DFT results

Calculations on a Fe dopant on a Si site in beta-trisilicon tetranitride (charge -1, spin 5/2, about Cs symmetry, nucleus: N with 2 Si at 1.69 Å and 1 Fe at 1.90 Å, 1.9 Å from the atom with the most spin) with DD-PBE0 on HSE06 geometries yield an isotropic part of the nitrogen-14 hyperfine tensor of 5.88 MHz, a ¹⁴N anisotropic hyperfine constant b (A∥ = a + 2b) of -0.85 MHz, a ¹⁴N quadrupole coupling constant e²qQ/h of -1.42 MHz and a Voronoi atomic spin population ρ of 0.170 electrons.
Calculations on a Pca2_1 ZrO2 (110) slab in vacuum (4 cation layers) (bulk P ∥ c, clean slab) with r2SCAN+rVV10 (remark: not checked against measurements) yield a mean QTAIM charge of the cations in cation plane 1 from the surface (top and bottom averaged) of 2.59 e and a mean QTAIM charge of the cations in cation plane 2 from the surface (top and bottom averaged) of 2.66 e.